Computed values

With HSE06 ΔSCF on r2SCAN+rVV10 geometries, we obtain for a C atom (in C5H2F6O2; bonded to 2 C and O) of reacted hexafluoroacetylacetone (enol) (turned into C5H3F6O3 (with OH from the slab, on Ge)) on OH/H-terminated Ge(100)-(2×1) (one of each per dimer, all OH on the same side of the dimer row) (at a coverage of 0.78/nm²) (remark: its lab check passed, but had no case like this; other products may be lower; less sure, as electrons probably drifted into a level that the hole pulls down) an EB(C 1s) (adsorbate-free surface E_vac = 0, calibrated to one experimental line) of 291.89 eV.
Calculations on the etch step F2(g) → F (on a further Si and a further Ge) + F (on a further Si), with the surface's Si-Ge parted (the first reaction of F2 near the Si-Ge dimer bond of (*GeF)(*Si)2SiF) on fluorine-passivated Si0.5Ge0.5(100)-2×1 surface with a single F bonded to every dimer atom (near the site: one Ge that starts bonded to F at 1.75, Si at 2.40, Si at 2.47 and Ge at 2.44 Å, 1.22 nm² cell) with RPBE//r2SCAN+rVV10 (remark: not checked against measurements; one random arrangement of the alloy) yield an E_ads = E(surface + reactant) − E(surface) − E(reactant) of 0.27 eV and a reaction energy ΔEr (product relative to isolated reactants) of -4.70 eV.
With PBEsol, we obtain for the band of the antisymmetric Ge-H stretch of GeH3 bonded to Si (one mode per cell) at the reacting site after the step GeH4(g) → GeH3* + H* (at the two atoms of one dimer (bare Si and bare Si)) on clean Si0.25Ge0.75(001) (2 × 1) (cell covering 2.5 square nanometres) (remark: not checked against measurements; the product may have lower forms) a surface-normal component of the infrared intensity per cell of 0.3 km/mol.
With RPBE ΔSCF on r2SCAN+rVV10 geometries, we obtain for a surface O atom (bonded to 3 Ru, and to Nb of the adsorbate; 0.1 Å above the adsorbate-free surface's top heavy atom) beside intact adsorbed NbCl5 on Ru(0001), with a quarter layer of O in hcp hollows (2×2) (coverage 0.99 per nm²) (remark: its lab check passed, but had no case like this) an O 1s binding energy (referenced to the Fermi level, calibrated to one measured line) of 530.98 eV.
Calculations on the ligand transfer F* + SiCl3(CH3) → Cl* + SiFCl2(CH3), which hands Cl to a top Al atom (originally bonded to 2 O and 2 F) on fluorinated α-Al2O3 (0001) surface with an F coverage of 10.2 nm⁻² (simulation cell with a 1.37 nm² cross-section parallel to the surface) with rev-vdW-DF2//r2SCAN+rVV10 (remark: not checked against measurements; the starting site has a lower form) yield an E_ads of the reactant prior to reaction (more negative = stronger binding) of -0.39 eV, a ΔE_rxn (separated reactants → separated products) of -0.26 eV, a final-state energy before desorption, relative to the separated reactants of -0.33 eV and a desorption energy of the gaseous reaction product of 0.07 eV.
Calculations on an MFM capacitor at 0 V (ferroelectric: Pca21 ZrO2 (001), both electrodes: Si-terminated NiSi2 (001)) (8-cation-plane slab, NiSi2 in the fluorite structure epitaxially strained to the slab, atomically abrupt contacts, no domain walls, zero of polarization at cubic fluorite) with PBEsol on r2SCAN+rVV10 geometries (remark: the same calculation in r2SCAN+rVV10 missed its lab check; the electrode is strained by up to 5.8%; an electrode reconstructed; includes any change in the interface's bonding) yield an n-type Schottky barrier for P away from the electrode relative to P toward it of -0.01 eV.
With PBEsol ΔSCF on r2SCAN+rVV10 geometries, we obtain for an O atom (in C2H3O2; bonded to C, and to Si of the surface; one of 2 alike) of reacted acetic acid (split into C2H3O2 (on C and Si) and H (on C)) on bare 4H-SiC(11-20) (at a coverage of 0.93/nm²) (remark: not checked against measurements; other products may be lower) a ΔBE(O 1s) vs. O bonded to C in AcOH(g) of -1.55 eV.
With ωB97M-V/SMD//B3LYP-D4, we obtain for the aqueous cleavage of the Hf-N bond of Hf(NH2)3-NHHf(NH2)3 (a cluster model of a nitrogen-rich nitride of Hf) by HF2⁻ (3 additional explicit waters, etchant concentration 1 mol L⁻¹, via initial coordination of the entering ligand to the metal, not the lowest route located) (remark: this method missed its lab check; the metal has fewer neighbors than in many solids, so may react far more easily than its film; the metal may hold too few waters; ωB97M-V's barriers on metals are below measured ones; forms with a further bridge, which can be much lower, were left out) an overall free-energy barrier ΔG‡ (25 °C, largest climb from the reactants or any earlier minimum) of 53.5 kJ/mol.
Calculations on Li on Ge's site in cristobalite-like GeSe2 in I-42d with HSE06 (remark: this charge state isn't settled) yield a closest lithium–selenium distance, charge state +3 of 2.58 angstrom, a displacement of Li from the lattice site in charge state +3 of 2.53 angstrom, a closest lithium–selenium distance, charge state +1 of 2.55 angstrom, a displacement of Li from the lattice site in charge state +1 of 2.14 angstrom, a closest lithium–selenium distance, charge state 0 of 2.49 angstrom and a displacement of Li from the lattice site in charge state 0 of 2.10 angstrom.
Calculations on a (001)-oriented polar orthorhombic ZrO2 film (space group Pca2_1) between two short-circuited CoAl(110) electrodes (8 cation planes thick, CsCl-type CoAl strained to fit the film, abrupt single-domain model, polarization counted from cubic fluorite, polarized from bottom to top, with one O moved from the film's outermost layer into the electrode at the top interface, one per 80 Å², neutral cell, planes counted from the interface that the polarization points away from) with r2SCAN+rVV10 (remark: not checked against measurements; the electrode is strained by up to 6.5%) yield a ΔE_band relative to EF at cation plane no. 1 (defective − defect-free) of -0.05 eV, a ΔE_band relative to EF at cation plane no. 2 (defective − defect-free) of -0.08 eV, a ΔE_band relative to EF at cation plane no. 3 (defective − defect-free) of -0.11 eV, a ΔE_band relative to EF at cation plane no. 4 (defective − defect-free) of -0.14 eV, a ΔE_band relative to EF at cation plane no. 5 (defective − defect-free) of -0.18 eV and a ΔE_band relative to EF at cation plane no. 6 (defective − defect-free) of -0.24 eV.
With r2SCAN, we obtain for the I_As defect in ordered In0.25Al0.75As in P-43m (ordered alloy) a closest iodine–aluminum distance, charge state +1 of 2.78 angstrom, a displacement of I from the lattice site in charge state +1 of 0.02 angstrom, a closest iodine–aluminum distance, charge state 0 of 2.79 angstrom and a displacement of I from the lattice site in charge state 0 of 0.18 angstrom.
Calculations on an O atom (bonded to 3 In; 3.13 Å from the defect) at an O vacancy holding one H (charge -1; as H on metal; the missing O was bonded to 4 In; nearest metals In at 1.6 Å, In at 2.0 Å, In at 2.3 Å, In at 2.7 Å and In at 3.8 Å) in amorphous oxide with a metal composition of In:Ga:Zn = 4:1:1 with LAK on r2SCAN geometries (remark: such values missed their lab check; a learned potential made the glass; it may ionize in a larger cell; metals trap two of the electrons, and in HSE06 such forms are almost never as stable as charge +1) yield a ¹⁷O quadrupolar coupling constant C_Q of 4.57 MHz.